Calculated properties

Mg2PCl (P-6m2), (11-20) surface, 13.4 Å film by HSE06@PBE => IP 5.4 eV
In (Fm-3m), (311) surface plane, 10.1 Å film by DFT (LDA) => workfunction 4.1 eV; vs experimental value: In (tetragonal, In type, I4/mmm): work function 4.08 eV
CdBiS2Cl (Pnma) by DFT (LDA) => theoretical band gap 1.8 eV
ζ-Fe2N-type W2C, (010) surface plane, 9.1 Å film by PET-OMAD-S (machine-learned potential) => surface energy per unit area 3.4 J m⁻²
GeC (R-3m), (11-20) surface plane, 8.1 Å film by DFT-PBE => workfunction 4.5 eV
TiHfCN (R-3m), neutral C vacancy, 32-atom cell by DFT-PBEsol => average outward displacement of the defect's nearest neighbors 0.065 Å, largest displacement magnitude among host-lattice atoms 0.082 Å
CdAs (Pbca), (001) surface plane, 8.0 Å film by DFT-HSE06 => theoretical direct band gap 1.490 eV
NiP (Pbca), (010) surface plane, 3.4 Å film by WC => average DOS within approximately ±0.4 eV of the Fermi level 0.503 states/eV per atom
GeSiCSn (P-4m2), neutral Si vacancy, 32-atom cell by DFT-PBE (remark: doubtful) => average DOS within approximately ±0.4 eV of the Fermi level 0.203 states/eV per atom
TaP (P-6m2), (11-20) surface plane, 8.2 Å film by WC (remark: doubtful) => average DOS within approximately ±0.2 eV of the Fermi level 0.465 states/eV per atom
Zr2Fe (I4/mcm), (101) surface, 10.4 Å film by DFT-PBEsol => average DOS within approximately ±0.2 eV of the Fermi level 1.268 states/eV per atom
In2GaBAl4N8 (Cm) by HSE06@PBE => theoretical band gap 3.2 eV
ordered Cd0.2Mg0.4Zn0.4O (Cm) by DFT-PBE => average nearest-neighbor distance around Zn (CN = 4) 2.011 Å, average nearest-neighbor distance around Mg (CN = 4) 1.993 Å
Al2NP (R3m), Ge substituting for P, 25% Ge by DFT (LDA) (remark: doubtful) => total spin moment m_s of the cell 0.000 μB, largest atomic spin magnetic moment 0.000 μB
Zn2Al3, (010) slab, about 14 Å thick ({110} on the underlying cubic axes), with Sn for the outermost Al by PBEsol+D3(BJ) => workfunction 4.0 eV
ordered Ga0.75Al0.25P (P1), N atom occupying a P lattice site (site 4 of 4), 1 in 16 by PBEsol+D3(BJ) => theoretical largest eigenvalue gap in the neighborhood of the Fermi level 1.197 eV, theoretical E_LUMO − E_HOMO 1.197 eV